* TiVO4(OH) (P2_1/c): r2SCAN+U+rVV10 modulus of elasticity in shear 48 GPa, Young's modulus of elasticity 118 GPa